monoclinic ordered PbTe<sub>0.5</sub>S<sub>0.5</sub> (Cm, No. 8) by GLLB-SC → computed lowest direct bandgap 1.535 eV
monoclinic ScCu<sub>2</sub>AlO<sub>4</sub> (C2/m, No. 12) by GGA-PBEsol → static relative permittivity 12.0